| crystal | symmetry | case | theory | remark | result |
|---|---|---|---|---|---|
| marcasite-type NiSe$_{2}$ | Pnnm | Cu substitutional on Ni, 1 in 8 | DFT-r2SCAN | - | density of states within about 0.4 eV of the Fermi level 0.613 states/eV per atom |
| Pd$_{4}$Ag$_{2}$Cu$_{3}$ | C2/m | neutral Ag vacancy, 36-atom cell | r2SCAN+SOC | - | density of states within about 0.4 eV of the Fermi level 0.555 states/eV per atom |
| YAuSi | P-6m2 | neutral Si vacancy, 36-atom cell | MS1 | - | density of states within about 0.4 eV of the Fermi level 0.510 states/eV per atom |
| Fe$_{3}$AuO | Cmcm | - | r2SCAN+rVV10 | - | density of states within about 0.4 eV of the Fermi level 0.460 states/eV per atom; spin polarisation near the Fermi level -53.00 %; largest spin moment on one atom 3.199 μB |
| Zr5C3Sn2 | C2/m | S substituting for C (site 2 of 2), 1 in 9 | BEEF-vdW | - | density of states within about 0.4 eV of the Fermi level 0.388 states/eV per atom |
| Mn$_{3}$FeSi$_{4}$ | R3 | neutral Fe vacancy, 32-atom cell | HISS | - | density of states within about 0.4 eV of the Fermi level 0.256 states/eV per atom; spin polarisation near the Fermi level -22.32 %; net spin moment of the cell 36.39 μB; largest spin moment on one atom 3.202 μB |
| RuIr2Co | I-4m2 | - | v2-sregTM | - | density of states within about 0.4 eV of the Fermi level 1.245 states/eV per atom |
| MgScCo4B4 | P4/mmm | neutral B vacancy (site 1 of 2), 40-atom cell | DFT-PBEsol | doubtful: the average over energy may be far from the value at the Fermi level itself, and can even change the other way | density of states within about 0.4 eV of the Fermi level 0.486 states/eV per atom |
| PtPdGe$_{2}$ | Pmn2$_{1}$ | - | DFT-r2SCAN | - | density of states within about 0.4 eV of the Fermi level 0.267 states/eV per atom; shear modulus (Hill average) 60.86 GPa; Young's modulus (Hill average) 160.6 GPa; Poisson's ratio (Hill average) 0.319; longitudinal speed of sound in a polycrystal 4.484 km/s; transverse speed of sound in a polycrystal 2.312 km/s |
| RuRh2Al3 | P4/mmm | neutral Ru-on-Al antisite (14-fold site), 24-atom cell | DFT-HSE06 | doubtful: a missing or small moment may come from starting with too little spin, or none | density of states within about 0.4 eV of the Fermi level 0.244 states/eV per atom |
| Hf$_{3}$VCN$_{3}$ | Amm2 | neutral N vacancy (next to 4 Hf and 2 V), 32-atom cell | DFT-r2SCAN | - | density of states within about 0.4 eV of the Fermi level 0.267 states/eV per atom; spin polarisation near the Fermi level 10.49 %; net spin moment of the cell 6.216 μB; largest spin moment on one atom 1.556 μB |
| Ti$_{6}$MnP$_{2}$ | P31m | vanadium substitutional on Ti (12-fold site), 1 in 18 | r2SCAN+rVV10+SOC | - | density of states within about 0.4 eV of the Fermi level 0.930 states/eV per atom |